First-principles data

According to r²SCAN+U, Cr(SO4)F (C2/c) has a C$_{46}$ of 1.4 GPa. At the r²SCAN+rVV10 level, C$_{16}$H$_{18}$CuO$_{10}$ (P$\bar{1}$, triclinic) shows a C$_{24}$ of -16.3 GPa, a C$_{25}$ of -4.7 GPa, a C$_{26}$ of 11.1 GPa, a C$_{34}$ of -17.3 GPa, a C$_{35}$ of -6.2 GPa and a C$_{36}$ of 8.7 GPa. According to DFT-r2SCAN, Pd8Pt2Te (C2/m) has a C$_{11}$ of 253 GPa, a C$_{12}$ of 167 GPa, a C$_{13}$ of 132 GPa, a C$_{22}$ of 217 GPa, a C$_{23}$ of 175 GPa and a C$_{33}$ of 255 GPa. According to DFT-r2SCAN, potassium copper sulfide (KCu$_3$S$_2$) (C2/m, monoclinic) has a C$_{46}$ of 8.3 GPa. At the DFT-r2SCAN level, SrGe$_2$O$_5$ (P$\bar{1}$, triclinic) shows a C$_{44}$ of 47.4 GPa, a C$_{55}$ of 67.4 GPa, a C$_{66}$ of 87.5 GPa, a C$_{14}$ of -16.8 GPa, a C$_{15}$ of 32.3 GPa and a C$_{16}$ of -36.2 GPa. According to DFT-r2SCAN, TaNbNiPt intermetallic (P4mm, tetragonal) has a C$_{11}$ of 283 GPa, a C$_{12}$ of 213 GPa, a C$_{13}$ of 177 GPa, a C$_{33}$ of 341 GPa, a C$_{44}$ of 106 GPa and a C$_{66}$ of 109 GPa. According to r²SCAN+U, ZnNiP2O7 (P-1) has a C$_{11}$ of 132 GPa, a C$_{12}$ of 104 GPa, a C$_{13}$ of 89.0 GPa, a C$_{22}$ of 265 GPa, a C$_{23}$ of 99.6 GPa and a C$_{33}$ of 199 GPa. At the DFT-r2SCAN level, pentastrontium chloride tris(phosphate) (Sr$_5$(PO$_4$)$_3$Cl) (P6$_3$/m, hexagonal) shows a C$_{11}$ of 121 GPa, a C$_{12}$ of 37.0 GPa, a C$_{13}$ of 54.4 GPa, a C$_{33}$ of 164 GPa and a C$_{44}$ of 41.6 GPa. According to r²SCAN+U, copper magnesium nickel oxide (CuMg$_{30}$NiO$_{32}$) (P4/mmm, tetragonal) has a C$_{11}$ of 292 GPa, a C$_{12}$ of 119 GPa, a C$_{13}$ of 98.3 GPa, a C$_{33}$ of 300 GPa, a C$_{44}$ of 149 GPa and a C$_{66}$ of 153 GPa. According to DFT-r2SCAN, strontium tin nitride (Sr$_4$SnN$_4$) (P$\bar{1}$, triclinic) has a C$_{44}$ of 31.2 GPa, a C$_{55}$ of 35.5 GPa, a C$_{66}$ of 44.7 GPa, a C$_{14}$ of -4.8 GPa, a C$_{15}$ of 7.0 GPa and a C$_{16}$ of -5.8 GPa. At the DFT-r2SCAN level, ordered Ga$_{0.75}$Al$_{0.25}$N (Cm, monoclinic) shows a C$_{44}$ of 115 GPa, a C$_{55}$ of 131 GPa, a C$_{66}$ of 107 GPa, a C$_{15}$ of 27.0 GPa, a C$_{25}$ of -15.9 GPa and a C$_{35}$ of -13.6 GPa. According to DFT-r2SCAN, Ca2MnAlS5 (Cmc21) has a C$_{11}$ of 128 GPa, a C$_{12}$ of 32.3 GPa, a C$_{13}$ of 27.9 GPa, a C$_{22}$ of 66.1 GPa, a C$_{23}$ of 41.3 GPa and a C$_{33}$ of 74.5 GPa. At the DFT-r2SCAN level, La2CoPd3Ge4 (P4mm) shows a C$_{11}$ of 186 GPa, a C$_{12}$ of 63.8 GPa, a C$_{13}$ of 107 GPa, a C$_{33}$ of 170 GPa, a C$_{44}$ of 58.2 GPa and a C$_{66}$ of 22.3 GPa. According to DFT-r2SCAN, HfNiZn$_{11}$ intermetallic (C2/m, monoclinic) has a C$_{46}$ of -0.8 GPa. According to DFT-r2SCAN, MoCrRuPt (Pmmm) has a C$_{11}$ of 350 GPa, a C$_{12}$ of 203 GPa, a C$_{13}$ of 180 GPa, a C$_{22}$ of 413 GPa, a C$_{23}$ of 156 GPa and a C$_{33}$ of 335 GPa. At the DFT-r2SCAN level, Mg5TiPt6 (Immm) shows a C$_{11}$ of 218 GPa, a C$_{12}$ of 114 GPa, a C$_{13}$ of 106 GPa, a C$_{22}$ of 190 GPa, a C$_{23}$ of 124 GPa and a C$_{33}$ of 219 GPa. At the DFT-r2SCAN level, Ca$_2$NiCu intermetallic (P2$_1$/m, monoclinic) shows a C$_{11}$ of 65.5 GPa, a C$_{12}$ of 32.7 GPa, a C$_{13}$ of 24.4 GPa, a C$_{22}$ of 78.3 GPa, a C$_{23}$ of 31.1 GPa and a C$_{33}$ of 71.4 GPa. According to DFT-r2SCAN, CaZn$_3$ intermetallic (Pnma, orthorhombic) has a C$_{44}$ of 29.2 GPa, a C$_{55}$ of 15.6 GPa and a C$_{66}$ of 39.9 GPa. According to r²SCAN+U, NiMn(PO$_4$)$_2$ (R3, rhombohedral) has a C$_{11}$ of 230 GPa, a C$_{12}$ of 83.9 GPa, a C$_{13}$ of 86.2 GPa, a C$_{33}$ of 225 GPa, a C$_{44}$ of 68.8 GPa and a C$_{14}$ of -1.5 GPa. At the r²SCAN+U level, MnH2Se2O8 (P21/c, #14) shows a C$_{46}$ of 1.6 GPa. According to r²SCAN+U, Li$_5$Fe$_5$Si$_7$O$_{24}$ (P1, triclinic) has a C$_{11}$ of 113 GPa, a C$_{12}$ of 22.3 GPa, a C$_{13}$ of 41.4 GPa, a C$_{22}$ of 98.6 GPa, a C$_{23}$ of 28.4 GPa and a C$_{33}$ of 97.9 GPa. According to r²SCAN+rVV10, C$_6$H$_{26}$As$_2$Mn$_3$N$_8$S$_6$ (P$\bar{1}$, triclinic) has a C$_{24}$ of 4.3 GPa, a C$_{25}$ of -0.7 GPa, a C$_{26}$ of 3.1 GPa, a C$_{34}$ of 3.0 GPa, a C$_{35}$ of -5.6 GPa and a C$_{36}$ of -0.2 GPa. At the DFT-r2SCAN level, RbNbB$_2$O$_6$ (Pmn2$_1$, orthorhombic) shows a C$_{44}$ of 13.9 GPa, a C$_{55}$ of 69.5 GPa and a C$_{66}$ of 9.1 GPa. According to r²SCAN+rVV10, AuPSe$_4$ (P$\bar{1}$, triclinic) has a C$_{44}$ of 15.5 GPa, a C$_{55}$ of 14.3 GPa, a C$_{66}$ of 13.9 GPa, a C$_{14}$ of 10.2 GPa, a C$_{15}$ of -9.1 GPa and a C$_{16}$ of -9.0 GPa. According to r²SCAN+rVV10, dichloroquinacridone (C$_{20}$H$_{10}$Cl$_2$N$_2$O$_2$) (P$\bar{1}$, triclinic) has a C$_{24}$ of 6.3 GPa, a C$_{25}$ of -3.3 GPa, a C$_{26}$ of -19.9 GPa, a C$_{34}$ of 9.6 GPa, a C$_{35}$ of 0.5 GPa and a C$_{36}$ of -3.4 GPa. According to r²SCAN+U, calcium titanium tungsten oxide (Ca$_2$TiWO$_6$) (P2$_1$/c, monoclinic) has a C$_{44}$ of 92.9 GPa, a C$_{55}$ of 68.8 GPa, a C$_{66}$ of 111 GPa, a C$_{15}$ of 0.6 GPa, a C$_{25}$ of -0.2 GPa and a C$_{35}$ of 10.3 GPa. According to r²SCAN+rVV10, Cs2PdI2Cl4 (I4/mmm, #139) has a C$_{11}$ of 30.7 GPa, a C$_{12}$ of 19.3 GPa, a C$_{13}$ of 5.7 GPa, a C$_{33}$ of 58.7 GPa, a C$_{44}$ of 7.3 GPa and a C$_{66}$ of 18.2 GPa. At the r²SCAN+rVV10 level, BaSeS$_2$ (C2/c, monoclinic) shows a C$_{44}$ of 12.7 GPa, a C$_{55}$ of 14.9 GPa, a C$_{66}$ of 15.6 GPa, a C$_{15}$ of 12.8 GPa, a C$_{25}$ of 15.6 GPa and a C$_{35}$ of 8.9 GPa. At the DFT-r2SCAN level, HfTiPd2Sn2 (Pm) shows a C$_{46}$ of -0.2 GPa. According to r²SCAN+U, triclinic nickel(II) metavanadate has a C$_{11}$ of 192 GPa, a C$_{12}$ of 70.5 GPa, a C$_{13}$ of 66.7 GPa, a C$_{22}$ of 197 GPa, a C$_{23}$ of 69.0 GPa and a C$_{33}$ of 194 GPa. At the r²SCAN+rVV10 level, Ba2GeSe2S2 (P21/m) shows a C$_{46}$ of -2.2 GPa. According to DFT-r2SCAN, palladium germanide (Pd$_{25}$Ge$_9$) (P$\bar{3}$, trigonal) has a C$_{15}$ of 5.0 GPa.